Calculated properties

Task: estimate the HISS result for In_Hf defect near the interface between amorphous HfO<sub>2</sub> and the amorphous In<sub>3</sub>GaZn<sub>2</sub>O<sub>8</sub> beneath it (interface 2, depth 2.1 Å into a-HfO<sub>2</sub>, 7 oxygen neighbors) (remark: one site in one model; shallow levels aren't counted).
Answer: equilibrium charge state for E<sub>F</sub> = E<sub>VBM</sub> of a-In<sub>3</sub>GaZn<sub>2</sub>O<sub>8</sub> 1 e and charge state of lowest formation energy at the conduction band minimum of amorphous In<sub>3</sub>GaZn<sub>2</sub>O<sub>8</sub> -1 e